DFT-LDA predicts that the Mg-Hf-Ir-Al compound MgHfIrAl (space group F-43m, No. 216) has a volume per atom of 15.7 Å^3/atom.